DFT results

formula & space group & system & method & remark & result \\
\hline
Mo6IrCu & P4/mmm & - & r2SCAN & - & DOS near E$_F$ (about ±0.4 eV) 0.762 states/eV per atom \\
PtIr & R$\bar{3}$m & $\mathrm{Au_{Pt}}$ center, 1 of 16 replaced & PBEsol & - & DOS near E$_F$ (about ±0.4 eV) 1.279 states/eV per atom \\
SrCuP & P63/mmc & - & RPBE & - & DOS near E$_F$ (about ±0.4 eV) 0.141 states/eV per atom \\
WNbSe$_4$ & P$\bar{6}$m2 & $\mathrm{V_{Nb}}^{0}$ center, 54-site supercell & r2SCAN+D3(BJ) & - & DOS near E$_F$ (about ±0.4 eV) 0.318 states/eV per atom \\
Ni$_2$Si & Fm$\bar{3}$m & $\mathrm{V_{Si}}^{0}$ center, 24-site supercell & r2SCAN & - & DOS near E$_F$ (about ±0.4 eV) 0.380 states/eV per atom \\
Al$_2$NiO$_4$ & Fddd & - & r2SCAN & doubtful & DOS near E$_F$ (about ±0.4 eV) 0.416 states/eV per atom; degree of spin polarisation around E$_F$ -100 % \\
TaSiC$_2$ & R3m & $\mathrm{H_{i}}^{0}$ center, 28-site supercell & r2SCAN & - & DOS near E$_F$ (about ±0.4 eV) 0.291 states/eV per atom \\
TiZrHf$_2$Te$_8$ & P2/m & - & PBE & doubtful: the average over energy may be far from the value at the Fermi level itself, and can even change the other way & DOS near E$_F$ (about ±0.4 eV) 0.352 states/eV per atom \\
hexagonal Pd2Ge & P-62m & - & r2SCAN & - & DOS near E$_F$ (about ±0.4 eV) 0.218 states/eV per atom \\
CrNbN$_2$ & P3m1 & - & optB86b-vdW & - & DOS near E$_F$ (about ±0.4 eV) 0.603 states/eV per atom; degree of spin polarisation around E$_F$ 0.49 %; largest on-site spin moment 1.733 Bohr magnetons \\
AlTaZrC & P$\bar{6}$m2 & $\mathrm{Hf_{Zr}}$ center, 25% Hf doping & PBE & - & DOS near E$_F$ (about ±0.4 eV) 0.340 states/eV per atom \\
Ti$_3$Zr$_2$N$_5$ & I4/mmm & - & rSCAN & - & DOS near E$_F$ (about ±0.4 eV) 0.395 states/eV per atom \\